Computed values

Q: What does DFT (LDA) give for rhombohedral KInF3 (R3, #146)?
A: The hole effective mass (harmonic mean over directions) is 1.921 m_0.